Computed values

formula  space group  functional  result
Y6As2TeS3  C2/m  DFT-r2SCAN  N(E<sub>F</sub>) with SOC 0.32 per eV per atom
NiEuF<sub>5</sub>  C2/c, no. 15  r2SCAN+U  second-order elastic constant C<sub>46</sub> -10.2 GPa
CaYNi4  F-43m  DFT-r2SCAN  G-modulus 43.9 GPa; E 117 GPa; Poisson coefficient 0.33; mass per unit volume 6.71 g/cm^3; inverse volume compressibility 115 GPa; elastic anisotropy (universal index) 0.26
MgAu3  P63/mmc  DFT-r2SCAN  ⟨V<sub>Bader</sub>⟩(Mg) 5.6 Å³; ⟨V<sub>Bader</sub>⟩(Au) 21.2 Å³